crystal  symmetry  system  theory  remark  result
GdBi17Te17Se18S  Cm  (1 0 -1) face  r2SCAN+rVV10  -  E_surf 0.32 J/m²
Hf6Ta19C21N6  P-31m  -  r²SCAN  -  density 13.37 g/cc; E_hull (compound itself excluded from the hull) 76 meV atom⁻¹; atomisation energy per atom 8.13 eV/atom; total density of states (TDOS) at EF 0.24 per eV per atom
Ni6Cu3Ga2Si  I4/mmm  (1 1 6) face  r²SCAN  -  energy of carbon adsorption with the regularized-restored SCAN (r²SCAN) functional 2.50 eV; ΔE_ads(CH3) at the r²SCAN level 0.31 eV; r²SCAN adsorption energy difference ΔE_C − ΔE_CH3 2.19 eV
Ta4Pt3Te6S8  P-3  -  r²SCAN  -  ΔEf -0.87 eV/atom
AcRhSi3  C2/m  face: (0 0 1), rich: Si  r²SCAN  -  E_surf of the most favourable (001) termination at the Si-rich extreme 0.70 J/m²; work function Φ of the lowest-energy (001) surface termination under the most Si-rich conditions 4.04 eV
W2TeS3  P63/mmc  -  r2SCAN+rVV10  -  net magnetization 0.00 μ_B/atom
LiIrIn2  Fm-3m  (2 1 0) face  r2SCAN+rVV10  -  E_surf 1.31 J/m²
Sr3MgGeTe2  P4/nmm  -  r2SCAN+rVV10  -  average volume per atom 32.5 Å³/atom
ZnIr2S4  Fd-3m  (3 1 1) face  r²SCAN  may be polar  E_surf 1.20 J/m²
VMo2Si6  C222  (0 0 1) face  r²SCAN  -  vacuum work function 4.23 eV
BaLuGaO2S2  Pnma  -  an estimate of Ce³⁺'s light (r2SCAN+U ΔSCF and a learned potential's force constants, scaled to measurement)  -  estimated Ce³⁺ 5d→4f emission energy 2.20 eV
MnIn4As5  I-4  -  r²SCAN  -  density 5.38 g/cc; E_hull (compound itself excluded from the hull) 79 meV atom⁻¹; atomisation energy per atom 3.03 eV/atom; total density of states (TDOS) at EF 0.24 per eV per atom
CaLaNi4Si4  Cmmm  -  r²SCAN  -  density 5.53 g/cc; E_hull (compound itself excluded from the hull) 6 meV atom⁻¹; atomisation energy per atom 5.04 eV/atom; total density of states (TDOS) at EF 0.64 per eV per atom
In2Si2O7  C2/m  -  r²SCAN  -  bulk modulus B0 171 GPa
CsW2O6  Cmmm  (0 1 0) face  r²SCAN  -  vacuum work function 0.45 eV
Tl16La16RhTi14VO64  P4mm  -  r2SCAN+U+rVV10  -  density 7.32 g/cc; E_hull (compound itself excluded from the hull) 40 meV atom⁻¹
Cu3PaTe4  P-43m  -  HSE06  -  calculated energy gap 1.19 eV
GeS  Pmn2_1  -  r2SCAN+rVV10  -  net magnetization 0.00 μ_B/atom
WRu2Ir  Cmcm  -  r²SCAN  -  average volume per atom 14.2 Å³/atom
KNaSr3Ir8Si8  I4mm  -  r²SCAN  -  ΔEf -0.83 eV/atom
NiWN2  P6_3/mmc  -  r²SCAN  -  density 11.79 g/cc; E_hull (compound itself excluded from the hull) 30 meV atom⁻¹; atomisation energy per atom 5.87 eV/atom; total density of states (TDOS) at EF 0.11 per eV per atom
Ca4Fe14O25  P321  -  r2SCAN+U  -  density 4.49 g/cc; E_hull (compound itself excluded from the hull) 17 meV atom⁻¹
Ba2O  P-3m1  (10-13) surface  r2SCAN+rVV10  perhaps lowered by a distortion  E_surf 0.44 J/m²
Ti2BO  Cmcm  -  r²SCAN  -  modulus of rigidity 159 GPa; Young's modulus 384 GPa
MnCoSi2  P2_1  (0 1 1) face  r²SCAN  -  E_surf 1.86 J/m²
LiSi2P3  Cmc2_1  -  the Wannier-Mott model (on r2SCAN's masses and permittivity)  by the Wannier-Mott model  calculated binding energy of the exciton associated with the optical gap 0.04 eV
Ca5Ge3O11  C2/m  -  r²SCAN  -  depth of the in-gap state of the self-trapped hole 2.73 eV; self-trapping energy EST of a hole 1.07 eV
Sm2RuSi  Amm2  -  r²SCAN  -  ΔEf -0.61 eV/atom
Pt2Cu  Pnma  -  r2SCAN+rVV10  -  ΔEf -0.14 eV/atom
La31InO32Se8S16  Cmm2  -  HSE06  -  calculated band gap including spin-orbit coupling 3.02 eV
Ba2Cu2O3  C2/m  -  r²SCAN  -  average volume per atom 21.1 Å³/atom
Mn8Fe8Si15  P1  no spin  r²SCAN  -  average volume per atom 11.1 Å³/atom